First-principles data

Ti3SiO8 (P-43m) / HSE / computed band gap 3.81 eV
(211)-oriented Pd2NbAl surface (Fm-3m) / r²SCAN / work function 4.17 eV